Simulation summary

B1 Se1 [#164]; vdW-DF3-opt2 (remark: doubtful: it includes the strain energy of another functional's geometry); energy per atom referenced to the R-3m structure: 3.17 meV atom⁻¹
MgCdO2 [R3m]; LDA (remark: doubtful: it includes the strain energy of another functional's geometry); energy per atom referenced to the R-3m structure: 101.2 meV atom⁻¹